Simulation summary

## SrCaMgH6 (strontium calcium magnesium hydride) [P3m1], superlattice with 1/1 periodicity
HSE06 results
computed E_gap: 3.34 eV

## Sn3Pb3S2Te4 [Pm]
HSE06 results
computed E_gap: 0.32 eV

## SrMg2SnGe (strontium magnesium tin germanide) [I4mm], superlattice with 1/1 periodicity
r2SCAN results
computed E_gap: 0.00 eV

## RuN2 (ruthenium nitride) [Pnnm]
HSE06 results
computed E_gap: 0.00 eV

## Rb2Pt3S4 (rubidium platinum sulfide) [Fmmm]
GW (G0W0@PBE) results
computed E_gap: 2.37 eV

## Ta-Ti compound TaTi [P4/nmm], superlattice with 2/2 periodicity
PBEsol results
computed E_gap: 0.00 eV

## IrSeF [P3m1]
HSE06+D3 results
computed E_gap: 2.23 eV

## AgPtB (silver platinum boride) [P-6m2], superlattice with 2/2 periodicity
LDA results
computed E_gap: 0.00 eV

## NbAsP [P2/m], superlattice with 1/1 periodicity
rVV10 results
computed E_gap: 0.00 eV

## LiNaTa2Se6 (lithium sodium tantalum selenide) [Amm2]
r2SCAN results
computed E_gap: 1.23 eV

## HfTiZr2S2Se6 [Pm], superlattice with 1/1 periodicity
r2SCAN0 results
computed E_gap: 1.76 eV

## LiBaCaCuO4 [Pmm2], superlattice with 2/2 periodicity
HSEsol results
computed E_gap: 1.75 eV